Q: What does rev-vdW-DF2//r²SCAN+rVV10 give for the reaction [C5H7O2]* + MoO2Cl2 → Cl* + [C5H7O2]MoO2Cl* at a full inhibitor layer of acetylacetone (enol) (bound by Hacac → C5H7O2* + ½ H2; 2.7 per nm²) on clean Co(0001) (simulation cell cross-section 1.47 nm²) (remark: not checked against measurements)?
A: The adsorbed-product state energy with respect to the isolated reactants is -0.28 eV.

Task: estimate the PBE0-D3(BJ) on r²SCAN+rVV10 geometries result for the reaction Si-F + NH3 → Si-NH2 + HF of one molecule with one Si-F bond in fluorinated silicate glass (SiOF) containing 7 at.% F (Si₃₆F₈O₆₈ cell) (at one 1.58 Å bond picked for a low transition state, with the attacked Si bonded to F at 1.58, O at 1.60, O at 1.61 and O at 1.62 Å, and the leaving F to Si at 1.58 Å, the 2nd of 2 such) (remark: the same calculation in r2SCAN+rVV10 missed its lab check on reaction energies; the glass is a bond-switching model).
Answer: reaction energy (relative to the gas-phase molecule and pristine glass, by-product in the gas phase, negative if exothermic) 0.64 eV